Relaxed structures from a DFT study of these cases:
- a regular C-C bond with added F near the interface of SiO2 on the polar faces of 4H-SiC (model 4)
- a regular C-C bond near the interface of SiO2 on the polar faces of 4H-SiC (model 4)

They can include metastable forms and reference structures, such as a clean host or a free molecule. Learned potentials proposed many of the starting structures, and made any amorphous part.

A periodic cell (C92FH8O62Si118, charge +1), relaxed in r2SCAN:
281
Lattice="11.0972 0 0 -0.4268 11.089 0 -0.2095 -0.4619 25.8273" pbc="T T T"
C 8.881 4.117 0.644
C 10.209 9.211 0.555
C 1.641 0.39 0.71
C 9.734 1.119 0.719
C 6.709 1.913 0.688
C 0.757 3.325 0.712
C 7.173 9.958 0.687
C 4.177 10.663 0.742
C 3.764 2.571 0.829
C 5.917 4.712 0.809
C 2.942 5.531 0.779
C -0.048 6.276 0.762
C 8.042 7.028 0.79
C 5.067 7.733 0.827
C 2.179 8.558 0.764
Si 6.312 0.148 1.253
Si 0.347 1.604 1.341
Si 8.447 2.368 1.294
Si 10.589 4.565 1.339
Si 1.676 6.785 1.302
Si 9.765 7.517 1.306
Si 0.8 9.744 1.307
Si 8.916 10.455 1.256
Si 3.345 0.838 1.373
Si 2.474 3.814 1.353
Si 7.624 5.301 1.369
Si 4.641 6.003 1.359
Si 6.767 8.234 1.382
Si 5.441 3.053 1.514
Si 3.838 8.968 1.512
C 6.347 0.125 3.198
C 0.36 1.596 3.235
C 8.467 2.346 3.213
C 10.598 4.556 3.237
C 1.659 6.789 3.22
C 9.76 7.522 3.219
C 0.792 9.724 3.215
C 8.909 10.459 3.184
C 3.352 0.844 3.267
C 2.487 3.811 3.256
C 7.62 5.292 3.263
C 4.652 6.015 3.265
C 6.773 8.254 3.268
C 3.807 8.984 3.35
C 5.473 3.057 3.351
Si 9.747 1.101 3.836
Si -0.057 6.29 3.842
Si 10.181 9.237 3.846
Si 7.2 9.983 3.844
Si 1.639 0.361 3.862
Si 6.776 1.83 3.882
Si 3.756 2.571 3.907
Si 0.779 3.323 3.865
Si 8.899 4.06 3.868
Si 5.921 4.796 3.907
Si 2.928 5.54 3.86
Si 8.058 7.022 3.87
Si 5.083 7.74 3.911
Si 2.072 8.497 3.878
Si 4.227 10.725 3.892
C 9.748 1.1 5.743
C -0.064 6.284 5.741
C 10.18 9.243 5.746
C 1.642 0.365 5.758
C 6.775 1.834 5.779
C 3.77 2.577 5.788
C 0.78 3.32 5.756
C 8.899 4.054 5.761
C 5.92 4.797 5.788
C 2.925 5.543 5.754
C 8.051 7.017 5.765
C 5.072 7.752 5.789
C 2.068 8.503 5.765
C 7.199 9.982 5.75
C 4.221 10.723 5.781
Si 8.053 0.606 6.399
Si 5.064 1.352 6.413
Si 2.061 2.095 6.392
Si 10.173 2.822 6.388
Si 7.199 3.561 6.405
Si 4.204 4.307 6.389
Si 1.212 5.048 6.368
Si 9.329 5.781 6.38
Si 6.344 6.519 6.407
Si 3.353 7.268 6.385
Si 0.359 8.008 6.38
Si 8.475 8.746 6.381
Si 5.498 9.484 6.401
Si 2.504 10.23 6.387
Si 10.605 10.966 6.38
C -0.058 -0.115 8.286
C 8.052 0.604 8.306
C 5.063 1.351 8.322
C 2.063 2.108 8.289
C 10.169 2.821 8.296
C 7.197 3.559 8.311
C 4.204 4.305 8.279
C 1.21 5.05 8.258
C 9.321 5.778 8.278
C 6.33 6.515 8.302
C 3.352 7.271 8.277
C 0.36 8.011 8.28
C 8.474 8.743 8.284
C 5.499 9.483 8.309
C 2.508 10.235 8.286
Si 1.657 0.386 8.896
Si 9.752 1.096 8.934
Si 6.778 1.835 8.935
Si 3.771 2.591 8.905
Si 0.771 3.339 8.901
Si 8.904 4.059 8.927
Si 5.905 4.784 8.912
Si 2.919 5.541 8.87
Si -0.068 6.274 8.88
Si 8.038 7.01 8.893
Si 5.055 7.757 8.916
Si 2.075 8.507 8.887
Si 10.18 9.252 8.896
Si 7.209 9.972 8.931
Si 4.216 10.706 8.93
C 2.914 5.539 10.737
C 1.675 0.406 10.788
C 6.783 1.827 10.846
C 3.763 2.598 10.812
C 0.756 3.353 10.795
C 8.899 4.064 10.841
C 5.891 4.767 10.816
C -0.069 6.28 10.761
C 8.028 7.003 10.77
C 5.052 7.751 10.819
C 2.075 8.514 10.77
C 10.191 9.262 10.784
C 7.218 9.966 10.842
C 4.225 10.696 10.85
C 9.754 1.092 10.852
Si 1.643 6.779 11.346
Si 9.749 7.52 11.336
Si 3.396 0.875 11.415
Si 0.372 1.624 11.415
Si 5.47 3.028 11.426
Si 2.456 3.843 11.397
Si 7.591 5.28 11.425
Si 4.603 6.014 11.397
Si 6.773 8.239 11.432
Si 0.814 9.771 11.377
Si 6.372 0.095 11.478
Si 8.492 2.342 11.484
Si 10.591 4.599 11.487
Si 3.758 8.961 11.471
Si 8.92 10.445 11.514
C 1.643 6.8 13.188
C 9.727 7.537 13.156
C 0.861 9.859 13.231
C 0.387 1.648 13.28
C 2.318 3.958 13.265
C 7.518 5.256 13.315
C 4.567 5.985 13.275
C 6.777 8.22 13.329
C 6.4 0.069 13.395
C 3.528 0.96 13.369
C 8.514 2.351 13.415
C 5.382 2.895 13.383
C 3.741 8.92 13.449
C 10.55 4.659 13.503
C 8.938 10.415 13.553
H 3.041 3.294 13.713
Si 8.089 7 13.837
Si 1.69 0.457 13.919
C 4.275 2.098 13.909
Si 5.788 4.754 13.947
Si 2.843 5.599 13.887
Si -0.033 6.519 13.948
Si 5.099 7.661 13.939
Si 9.825 1.095 14.015
Si 0.719 3.373 13.982
Si 8.821 4.127 14.041
Si 1.879 8.471 13.958
Si 10.349 9.127 13.954
Si 4.287 10.607 14.003
Si 6.878 1.758 14.051
Si 7.181 9.89 14.085
F 4.083 2.27 15.226
C 0.364 8.044 15.176
O 8.428 6.953 15.445
O 2.793 5.515 15.513
O 1.551 0.536 15.553
O 10.083 1.192 15.645
O 0.812 3.088 15.618
O 5.614 4.868 15.563
O 5.37 7.472 15.553
O 4.29 10.559 15.631
O 6.992 1.876 15.663
O 8.564 4.33 15.667
O 6.811 9.821 15.713
Si 0.473 1.593 16.21
H 0.338 8.102 16.258
Si 8.44 5.729 16.517
Si 5.585 6.189 16.543
Si 5.496 10.147 16.656
Si 2.879 5.497 17.131
Si 6.759 1.814 17.272
O 7.024 6.008 17.313
O 9.769 5.724 17.413
O 4.28 6.277 17.498
O 6.263 0.324 17.581
O 5.572 2.845 17.597
O 1.421 6.072 17.554
O 0.565 1.504 17.79
O 3.219 4.082 17.84
O 4.915 9.138 17.795
O 8.059 1.983 18.227
Si -0.044 6.203 18.26
Si 4.478 3.415 18.64
O -0.365 7.767 18.565
O 10.502 10.39 19.126
Si 0.245 0.881 19.25
Si 4.585 9.593 19.34
O 3.937 -0.289 19.437
O 3.751 2.263 19.457
O 0.016 5.242 19.578
Si -0.022 8.956 19.613
O 5.377 4.315 19.667
O 1.581 9 19.748
Si 8.512 1.968 19.805
O 10.132 1.782 19.853
O 5.952 10.002 20.035
O 1.6 0.923 20.13
Si 3.22 0.949 20.184
O 2.229 6.462 20.235
O 4.022 8.345 20.209
O 7.913 3.383 20.368
Si 2.514 8.013 20.631
O 7.957 0.764 20.749
Si 6.431 3.891 20.846
Si 1.065 5.452 20.778
O 8.257 9.278 20.939
O 10.576 8.486 21.081
Si 7.071 10.347 21.106
O 1.796 4.149 21.409
O 5.805 2.593 21.573
O 3.67 1.062 21.746
O 8.57 6.747 21.716
Si 9.154 8.255 21.797
O 6.537 5.14 21.863
O 0.382 6.176 22.054
O 2.13 8.211 22.208
Si 4.58 2.154 22.51
O 6.562 10.077 22.622
Si 7.484 6.104 22.742
O 3.789 3.503 22.935
Si 2.447 4.365 22.901
Si 1.387 7.021 23.043
O 2.615 5.948 23.298
O 6.632 7.375 23.37
O 9.189 8.554 23.403
Si 6.247 8.941 23.74
O 5.21 1.539 23.879
O 8.23 5.174 23.885
O 7.655 2.547 24.048
O 4.64 9.032 23.951
O 2.967 -0.344 24.143
O 0.987 1.43 24.108
O 10.123 3.264 24.091
O 1.485 3.921 24.095
O -0.022 10.057 24.075
O 0.333 7.465 24.191
Si 10.372 8.677 24.516
Si 8.651 3.733 24.575
Si 1.469 0.003 24.679
Si 0.472 2.846 24.691
Si 6.272 2.275 24.858
Si 3.465 9.626 24.875
O 7.043 9.45 25.061
O 5.737 3.833 25.218
O 2.455 8.327 25.203
H 9.531 0.667 25.446
H 2.769 5.078 25.515
H -0.262 5.797 25.495
H 7.792 6.568 25.526
H 3.621 2.121 25.563
H 4.8 7.278 25.561

A periodic cell (C92FH8O62Si118, charge +1), relaxed in r2SCAN:
281
Lattice="11.0972 0 0 -0.4268 11.089 0 -0.2095 -0.4619 25.8273" pbc="T T T"
C 8.886 4.119 0.643
C 10.214 9.212 0.558
C 1.647 0.391 0.712
C 9.74 1.12 0.72
C 6.714 1.913 0.687
C 0.763 3.326 0.714
C 7.178 9.958 0.686
C 4.182 10.663 0.744
C 3.771 2.572 0.832
C 5.923 4.712 0.811
C 2.949 5.531 0.782
C -0.041 6.276 0.765
C 8.048 7.028 0.79
C 5.073 7.733 0.828
C 2.185 8.558 0.767
Si 6.318 0.148 1.254
Si 0.353 1.605 1.344
Si 8.453 2.369 1.294
Si 10.595 4.566 1.34
Si 1.682 6.785 1.304
Si 9.772 7.518 1.308
Si 0.806 9.745 1.31
Si 8.922 10.456 1.257
Si 3.351 0.838 1.375
Si 2.481 3.814 1.355
Si 7.63 5.301 1.37
Si 4.647 6.003 1.362
Si 6.773 8.234 1.382
Si 5.448 3.052 1.515
Si 3.845 8.969 1.514
C 6.355 0.125 3.199
C 0.368 1.596 3.237
C 8.475 2.346 3.214
C 10.606 4.555 3.239
C 1.667 6.788 3.224
C 9.769 7.522 3.22
C 0.8 9.724 3.218
C 8.916 10.459 3.185
C 3.359 0.844 3.27
C 2.494 3.81 3.259
C 7.628 5.291 3.265
C 4.66 6.014 3.268
C 6.78 8.253 3.269
C 5.481 3.056 3.353
C 3.815 8.984 3.351
Si 9.755 1.102 3.838
Si -0.049 6.289 3.845
Si 10.189 9.237 3.847
Si 7.208 9.983 3.845
Si 1.647 0.361 3.865
Si 6.784 1.829 3.884
Si 3.764 2.571 3.911
Si 0.787 3.322 3.868
Si 8.907 4.059 3.871
Si 5.929 4.795 3.91
Si 2.936 5.54 3.864
Si 8.066 7.022 3.871
Si 5.09 7.739 3.913
Si 2.081 8.497 3.881
Si 4.235 10.725 3.894
C 9.758 1.101 5.746
C -0.054 6.282 5.744
C 10.189 9.242 5.747
C 1.652 0.365 5.761
C 6.785 1.833 5.781
C 3.78 2.576 5.792
C 0.791 3.319 5.76
C 8.909 4.053 5.765
C 5.929 4.795 5.791
C 2.934 5.541 5.758
C 8.06 7.017 5.765
C 5.08 7.75 5.792
C 2.078 8.502 5.769
C 7.208 9.981 5.751
C 4.23 10.723 5.783
Si 8.063 0.605 6.401
Si 5.074 1.351 6.417
Si 2.071 2.095 6.398
Si 10.186 2.822 6.394
Si 7.209 3.56 6.407
Si 4.213 4.306 6.394
Si 1.223 5.047 6.373
Si 9.338 5.78 6.381
Si 6.354 6.519 6.408
Si 3.362 7.265 6.391
Si 0.369 8.008 6.381
Si 8.485 8.746 6.382
Si 5.508 9.483 6.402
Si 2.514 10.229 6.39
Si 10.615 10.966 6.382
C -0.047 -0.116 8.286
C 8.064 0.603 8.306
C 5.075 1.349 8.326
C 2.075 2.107 8.296
C 10.186 2.821 8.307
C 7.208 3.558 8.312
C 4.215 4.303 8.285
C 1.222 5.048 8.266
C 9.332 5.777 8.279
C 6.341 6.514 8.301
C 3.361 7.266 8.286
C 0.37 8.01 8.282
C 8.485 8.742 8.284
C 5.509 9.48 8.309
C 2.519 10.234 8.288
Si 1.666 0.384 8.9
Si 9.765 1.094 8.937
Si 6.791 1.833 8.938
Si 3.785 2.588 8.912
Si 0.79 3.34 8.915
Si 8.915 4.059 8.929
Si 5.918 4.784 8.914
Si 2.93 5.533 8.882
Si -0.059 6.275 8.88
Si 8.048 7.01 8.893
Si 5.066 7.755 8.918
Si 2.085 8.507 8.889
Si 10.191 9.252 8.896
Si 7.22 9.97 8.932
Si 4.227 10.703 8.934
C 1.685 0.405 10.787
C 6.799 1.824 10.843
C 3.788 2.586 10.823
C 0.782 3.356 10.826
C 8.911 4.063 10.841
C 5.904 4.768 10.813
C 2.925 5.526 10.762
C -0.061 6.281 10.759
C 8.039 7.003 10.769
C 5.063 7.748 10.821
C 2.086 8.513 10.772
C 10.203 9.261 10.784
C 7.228 9.964 10.84
C 4.237 10.69 10.848
C 9.768 1.09 10.853
Si 1.649 6.78 11.341
Si 9.757 7.523 11.335
Si 3.405 0.863 11.431
Si 0.383 1.619 11.425
Si 5.495 3.031 11.442
Si 2.499 3.815 11.419
Si 7.6 5.281 11.425
Si 4.619 6.012 11.403
Si 6.783 8.238 11.432
Si 0.824 9.773 11.381
Si 6.383 0.094 11.48
Si 8.507 2.338 11.485
Si 10.598 4.604 11.486
Si 3.771 8.958 11.474
Si 8.929 10.443 11.512
C 1.632 6.817 13.179
C 9.731 7.545 13.155
C 0.866 9.873 13.237
C 0.397 1.651 13.29
C 2.29 3.993 13.349
C 7.518 5.259 13.314
C 4.575 5.981 13.281
C 6.785 8.217 13.326
C 6.41 0.067 13.391
C 3.544 0.927 13.358
C 8.539 2.345 13.415
C 5.439 2.892 13.371
C 10.536 4.68 13.491
C 3.754 8.909 13.456
C 8.943 10.412 13.545
Si 8.094 7 13.836
Si 1.728 0.476 13.92
Si 5.79 4.729 13.945
Si 2.848 5.678 13.904
Si 5.111 7.657 13.94
Si 9.833 1.083 14.014
Si 6.887 1.775 14.029
C 4.327 2.066 13.96
Si 0.644 3.378 14
Si 8.812 4.125 14.032
Si -0.037 6.533 13.951
Si 1.884 8.487 13.959
Si 10.353 9.136 13.951
Si 4.282 10.609 13.988
Si 7.183 9.891 14.078
F 3.126 3.232 14.37
H 4.46 1.927 15.037
C 0.368 8.051 15.176
O 8.441 6.948 15.443
O 2.788 5.613 15.524
O 1.596 0.592 15.557
O 10.093 1.141 15.648
O 0.723 3.111 15.633
O 5.603 4.853 15.566
O 5.385 7.46 15.553
O 4.302 10.585 15.626
O 6.996 1.868 15.651
O 8.571 4.324 15.661
O 6.813 9.804 15.704
Si 0.466 1.593 16.214
H 0.341 8.109 16.258
Si 8.45 5.721 16.512
Si 5.593 6.177 16.543
Si 5.502 10.143 16.645
Si 2.886 5.528 17.141
Si 6.758 1.804 17.256
O 7.034 5.992 17.307
O 9.781 5.715 17.409
O 5.511 2.783 17.544
O 4.299 6.281 17.515
O 6.308 0.303 17.581
O 1.427 6.088 17.577
O 0.565 1.501 17.794
O 3.219 4.088 17.806
O 4.899 9.144 17.784
O 8.036 2.024 18.228
Si -0.046 6.204 18.268
Si 4.466 3.401 18.612
O -0.379 7.764 18.572
O 10.494 10.388 19.125
Si 0.239 0.877 19.252
Si 4.581 9.597 19.332
O 3.944 -0.273 19.437
O 3.716 2.283 19.456
O 5.403 4.288 19.617
O 0.012 5.242 19.585
Si -0.028 8.955 19.616
O 1.576 9 19.742
O 10.122 1.778 19.846
Si 8.504 1.974 19.803
O 5.953 9.984 20.028
O 1.591 0.915 20.136
Si 3.211 0.957 20.186
O 2.227 6.462 20.241
O 4.014 8.351 20.201
O 7.923 3.388 20.386
Si 2.509 8.016 20.63
O 7.941 0.765 20.734
Si 6.432 3.894 20.83
Si 1.062 5.453 20.785
O 8.263 9.287 20.942
O 10.578 8.489 21.087
Si 7.066 10.345 21.1
O 1.795 4.151 21.415
O 5.796 2.605 21.563
O 3.666 1.073 21.745
O 8.569 6.752 21.713
O 6.526 5.153 21.837
Si 9.155 8.258 21.8
O 0.381 6.179 22.06
O 2.128 8.216 22.207
Si 4.579 2.162 22.509
O 6.559 10.078 22.617
Si 7.478 6.104 22.731
O 3.791 3.51 22.941
Si 2.448 4.371 22.906
Si 1.388 7.026 23.045
O 2.616 5.954 23.3
O 6.63 7.376 23.365
O 9.191 8.554 23.407
Si 6.248 8.942 23.738
O 5.214 1.544 23.874
O 8.22 5.168 23.871
O 7.66 2.543 24.048
O 4.641 9.034 23.951
O 2.97 -0.342 24.145
O 0.991 1.433 24.11
O 10.127 3.268 24.091
O 1.487 3.927 24.101
O -0.021 10.061 24.077
O 0.336 7.469 24.194
Si 10.375 8.68 24.519
Si 8.652 3.734 24.571
Si 1.472 0.006 24.68
Si 0.475 2.849 24.694
Si 6.276 2.274 24.858
Si 3.468 9.627 24.877
O 7.046 9.45 25.059
O 5.744 3.833 25.22
O 2.459 8.328 25.205
H 9.538 0.668 25.447
H 2.776 5.078 25.518
H -0.254 5.797 25.497
H 7.799 6.566 25.526
H 3.626 2.121 25.565
H 4.805 7.277 25.563

A periodic cell (C92FH8O62Si118, charge +1), relaxed in r2SCAN:
281
Lattice="11.0972 0 0 -0.4268 11.089 0 -0.2095 -0.4619 25.8273" pbc="T T T"
C 8.885 4.114 0.643
C 10.211 9.209 0.553
C 1.644 0.388 0.706
C 9.737 1.118 0.715
C 6.713 1.912 0.685
C 0.762 3.324 0.707
C 7.175 9.959 0.682
C 4.18 10.66 0.737
C 3.769 2.569 0.825
C 5.922 4.71 0.807
C 2.946 5.528 0.774
C -0.044 6.273 0.758
C 8.046 7.026 0.788
C 5.071 7.731 0.821
C 2.181 8.555 0.759
Si 6.315 0.147 1.249
Si 0.351 1.603 1.337
Si 8.451 2.366 1.292
Si 2.479 3.811 1.348
Si 10.594 4.563 1.336
Si 1.68 6.782 1.297
Si 9.769 7.515 1.302
Si 0.803 9.742 1.303
Si 8.919 10.454 1.252
Si 3.348 0.836 1.368
Si 7.628 5.298 1.367
Si 4.645 6 1.355
Si 6.771 8.233 1.375
Si 5.445 3.051 1.51
Si 3.841 8.966 1.505
C 6.35 0.124 3.192
C 0.364 1.594 3.231
C 8.471 2.345 3.21
C 10.604 4.552 3.234
C 1.664 6.784 3.216
C 9.766 7.519 3.214
C 0.796 9.721 3.211
C 8.913 10.458 3.179
C 3.355 0.842 3.261
C 5.477 3.055 3.347
C 2.491 3.807 3.252
C 7.626 5.289 3.261
C 4.657 6.012 3.261
C 6.778 8.252 3.262
C 3.811 8.981 3.342
Si 9.751 1.101 3.833
Si -0.052 6.286 3.839
Si 10.185 9.234 3.84
Si 7.204 9.983 3.837
Si 1.642 0.358 3.857
Si 6.78 1.828 3.878
Si 3.76 2.568 3.903
Si 0.784 3.32 3.862
Si 8.905 4.056 3.867
Si 5.926 4.793 3.903
Si 2.933 5.536 3.856
Si 8.064 7.02 3.864
Si 5.087 7.738 3.903
Si 2.076 8.493 3.872
Si 4.23 10.722 3.884
C 9.751 1.101 5.741
C -0.056 6.278 5.739
C 10.183 9.238 5.738
C 7.202 9.984 5.742
C 1.644 0.361 5.752
C 6.78 1.834 5.774
C 3.776 2.572 5.783
C 0.788 3.316 5.754
C 8.908 4.051 5.762
C 5.926 4.793 5.784
C 2.932 5.536 5.751
C 8.057 7.015 5.757
C 5.076 7.75 5.779
C 2.072 8.497 5.758
C 4.224 10.72 5.771
Si 8.055 0.608 6.398
Si 5.071 1.347 6.405
Si 2.066 2.089 6.388
Si 10.185 2.82 6.392
Si 7.207 3.559 6.403
Si 4.211 4.3 6.386
Si 1.221 5.043 6.368
Si 9.335 5.779 6.376
Si 6.35 6.519 6.395
Si 3.359 7.262 6.378
Si 0.363 8.004 6.374
Si 8.475 8.747 6.371
Si 5.503 9.483 6.39
Si 2.508 10.224 6.378
Si 10.604 10.962 6.371
C -0.068 -0.121 8.27
C 8.051 0.613 8.309
C 5.073 1.342 8.31
C 2.071 2.095 8.285
C 10.19 2.821 8.31
C 7.21 3.561 8.31
C 4.216 4.292 8.279
C 1.225 5.042 8.264
C 9.329 5.778 8.276
C 6.338 6.519 8.284
C 3.36 7.262 8.271
C 0.36 8.005 8.275
C 8.468 8.747 8.271
C 5.502 9.483 8.293
C 2.508 10.224 8.274
Si 1.645 0.368 8.877
Si 9.753 1.095 8.937
Si 6.775 1.844 8.941
Si 3.783 2.567 8.9
Si 0.801 3.332 8.917
Si 8.92 4.059 8.93
Si 5.919 4.793 8.896
Si 2.937 5.529 8.868
Si -0.059 6.267 8.877
Si 8.041 7.016 8.879
Si 5.064 7.761 8.899
Si 2.079 8.496 8.877
Si 10.171 9.247 8.88
Si 7.205 9.98 8.928
Si 4.216 10.698 8.919
C 1.642 0.371 10.747
C 2.948 5.522 10.746
C 3.783 2.546 10.804
C 0.812 3.342 10.843
C 8.928 4.064 10.846
C 5.913 4.794 10.789
C -0.054 6.264 10.759
C 8.033 7.017 10.755
C 5.064 7.766 10.798
C 2.077 8.489 10.76
C 10.166 9.249 10.763
C 7.202 9.991 10.842
C 4.216 10.683 10.824
C 9.747 1.097 10.855
C 6.767 1.854 10.865
Si 1.66 6.751 11.337
Si 9.755 7.508 11.322
Si 0.786 9.732 11.339
Si 3.343 0.805 11.411
Si 0.373 1.6 11.415
Si 5.459 3.086 11.42
Si 2.551 3.807 11.396
Si 7.623 5.295 11.402
Si 4.637 6.044 11.379
Si 6.777 8.262 11.425
Si 6.336 0.121 11.484
Si 8.481 2.349 11.498
Si 10.634 4.58 11.5
Si 3.76 8.955 11.463
Si 8.909 10.449 11.514
C 9.745 7.488 13.143
C 1.676 6.708 13.182
C 0.774 9.726 13.179
C 3.291 0.627 13.295
C 0.374 1.61 13.279
C 2.706 3.771 13.341
C 7.61 5.297 13.29
C 4.631 6.06 13.259
C 6.787 8.266 13.324
C 6.309 0.137 13.396
C 8.448 2.367 13.428
C 5.314 3.136 13.373
C 3.736 8.895 13.439
C 10.676 4.593 13.522
C 8.916 10.424 13.556
H 3.528 1.585 13.72
Si 8.108 7.037 13.829
Si 1.579 0.293 13.875
C 3.944 3.209 13.891
Si 5.898 4.903 13.909
Si 2.951 5.613 13.9
Si -0.006 6.469 13.95
Si 5.109 7.719 13.934
Si 1.877 8.419 13.932
Si 9.776 1.12 14.017
Si 0.879 3.276 14.011
Si 8.88 4.116 14.045
Si 10.315 9.069 13.951
Si 4.178 10.613 13.98
Si 6.728 1.863 14.056
Si 7.134 9.961 14.083
F 3.863 2.92 15.198
C 0.367 7.998 15.164
O 8.426 6.995 15.44
O 1.437 0.374 15.519
O 5.712 4.962 15.526
O 2.829 5.525 15.515
O 10.042 1.248 15.645
O 0.927 2.989 15.633
O 5.374 7.53 15.554
O 4.216 10.578 15.617
O 6.91 1.951 15.665
O 8.604 4.37 15.659
O 6.76 9.889 15.708
Si 0.467 1.511 16.198
H 0.373 8.047 16.246
Si 8.467 5.769 16.512
Si 5.631 6.252 16.541
Si 5.428 10.197 16.637
Si 2.903 5.544 17.144
Si 6.694 1.863 17.271
O 7.062 6.059 17.327
O 9.806 5.76 17.394
O 1.448 6.146 17.535
O 4.32 6.297 17.49
O 6.163 0.383 17.564
O 5.531 2.921 17.604
O 0.578 1.441 17.777
O 4.886 9.175 17.789
O 3.187 4.146 17.9
O 8.001 1.992 18.226
Si -0.017 6.236 18.254
O -0.361 7.786 18.587
Si 4.451 3.461 18.674
O 10.481 10.396 19.167
Si 0.233 0.884 19.254
Si 4.577 9.63 19.336
O 3.921 -0.26 19.449
O 3.732 2.29 19.47
O 0.061 5.25 19.552
Si -0.024 8.968 19.642
O 5.358 4.343 19.706
O 10.116 1.809 19.81
Si 8.493 1.978 19.793
O 1.579 9.02 19.77
O 5.954 10.04 20.014
O 1.581 0.948 20.144
Si 3.201 0.975 20.196
O 2.256 6.483 20.232
O 4.029 8.382 20.217
O 7.902 3.393 20.368
Si 2.526 8.035 20.641
O 7.975 0.77 20.754
Si 1.097 5.462 20.764
Si 6.426 3.898 20.863
O 8.244 9.269 20.936
O 10.575 8.494 21.108
Si 7.07 10.354 21.098
O 1.828 4.161 21.399
O 5.804 2.589 21.576
O 8.573 6.746 21.725
O 3.652 1.082 21.757
Si 9.145 8.258 21.805
O 6.538 5.136 21.889
O 0.4 6.179 22.036
O 2.14 8.218 22.218
Si 4.579 2.16 22.518
O 6.554 10.078 22.612
Si 7.489 6.105 22.755
O 3.802 3.515 22.949
Si 2.457 4.373 22.901
Si 1.39 7.024 23.041
O 2.618 5.954 23.306
O 6.635 7.378 23.377
O 9.177 8.562 23.411
Si 6.247 8.945 23.736
O 5.211 1.537 23.881
O 8.24 5.177 23.895
O 4.64 9.03 23.946
O 7.658 2.548 24.044
O 2.969 -0.344 24.139
O 0.989 1.428 24.104
O 10.126 3.261 24.089
O 1.484 3.92 24.082
O -0.02 10.054 24.071
O 0.324 7.461 24.18
Si 10.37 8.678 24.514
Si 8.656 3.731 24.576
Si 1.47 0.001 24.674
Si 0.475 2.845 24.686
Si 6.277 2.273 24.857
Si 3.465 9.624 24.869
O 7.04 9.464 25.055
O 5.744 3.833 25.216
O 2.452 8.326 25.197
H 9.534 0.667 25.442
H 2.773 5.075 25.511
H -0.258 5.793 25.49
H 7.797 6.563 25.524
H 3.626 2.119 25.559
H 4.803 7.274 25.555
